First-principles data

r2SCAN + transition-state theory with r2SCAN vibrations gives Vac_{Si} in zirconium disilicide (space group Cmcm) (remark: this method missed its lab check on diffusion in compounds) a base-10 logarithm of the a-axis defect diffusivity in cm²/s at 300 °C of -13.3.
r2SCAN + transition-state theory with r2SCAN vibrations gives the Al vacancy on Al-terminated fluorite AuAl2(111) (ideal cut, lowest-energy termination) (remark: this method missed its lab check on pure metals' adatoms; this ideal face wouldn't be stable in equilibrium) a log10 of the defect diffusion coefficient in cm²/s at 300 °C of -9.0, a log10 of the mass-transfer surface diffusivity δs·Ds in cm^3/s at 100 °C, stoichiometric composition of -25.9, a log10 of the mass-transfer surface diffusivity δs·Ds in cm^3/s at 300 °C, stoichiometric composition of -20.1 and a log10 of the mass-transfer surface diffusivity δs·Ds in cm^3/s at 400 °C, stoichiometric composition of -18.5.
RPBE + transition-state theory with r2SCAN vibrations predicts that the hafnium adatom on the mixed aluminum–hafnium termination of CrB-type HfAl(001) (bulk-terminated surface) (remark: the same calculation in r2SCAN missed its lab check on pure metals' adatoms; its lowest form is Hf on Al's site plus Al adatom; a lower path may exist; uses lower magnetic states in which it wasn't relaxed; this ideal face wouldn't be stable in equilibrium) has a log10 of the defect diffusivity perpendicular to [100] in cm²/s at 300 °C of -19.9.
r2SCAN + transition-state theory with r2SCAN vibrations gives the Si vacancy on Rh/Si-terminated MnP-type RhSi(010) (ideal cut) (remark: this method missed its lab check on pure metals' adatoms; a lower path may exist) a log10 of the defect diffusivity perpendicular to [100] in cm²/s at 300 °C of -13.1, a log₁₀ δD (surface mass transport, cm³/s, 100 °C, across [100], stoichiometric) of -37.8, a log₁₀ δD (surface mass transport, cm³/s, 300 °C, across [100], stoichiometric) of -27.6 and a log₁₀ δD (surface mass transport, cm³/s, 400 °C, across [100], stoichiometric) of -24.8.
r2SCAN + transition-state theory with r2SCAN vibrations predicts that V_Si on the Si/Ta-terminated (110) surface of CuAl2-type Ta2Si (ideal surface with the energetically preferred termination) (remark: this method missed its lab check on pure metals' adatoms; its lowest form is Ta vacancy plus Ta on Si's site; this ideal face wouldn't be stable in equilibrium) has a lg D_defect (D in cm²/s, 300 °C, along [001]) of -9.9, a log10 of the surface diffusion coefficient for mass transport times layer thickness, δD_s in cm³/s, at 100 °C along [001] for the stoichiometric crystal of -40.6, a log10 of the surface diffusion coefficient for mass transport times layer thickness, δD_s in cm³/s, at 300 °C along [001] for the stoichiometric crystal of -29.9 and a log10 of the surface diffusion coefficient for mass transport times layer thickness, δD_s in cm³/s, at 400 °C along [001] for the stoichiometric crystal of -26.9.
PBEsol + transition-state theory with r2SCAN vibrations gives the Os adatom on Al-terminated CsCl-type OsAl(111) (ideal cut, lowest-energy termination) (remark: the same calculation in r2SCAN missed its lab check on pure metals' adatoms; this ideal face wouldn't be stable in equilibrium) a log10 of the defect diffusion coefficient in cm²/s at 300 °C of -16.8.
r2SCAN + transition-state theory with r2SCAN vibrations gives the Si atom adsorbed on Si–Ta-terminated C40-TaSi2(11-20) (ideal surface with the energetically preferred termination) (remark: this method missed its lab check on pure metals' adatoms; this ideal face wouldn't be stable in equilibrium) a log10 of the defect diffusivity perpendicular to [001] in cm²/s at 300 °C of -12.3.
RPBE + transition-state theory with r2SCAN vibrations gives a single calcium atom adsorbed on the Al-terminated (101) facet of I4/mmm-structured Al4Ca (ideal surface with the energetically preferred termination) (remark: the same calculation in r2SCAN missed its lab check on pure metals' adatoms; a lower path may exist; this ideal face wouldn't be stable in equilibrium) a lg D_defect (D in cm²/s, 300 °C, along [010]) of -13.4.